{"compound": "ZrMoN2", "space_group": "P-3m1", "method": "PET-MAD-S 1.6 (machine-learned potential)", "V/N [Å³/atom]": 11.3}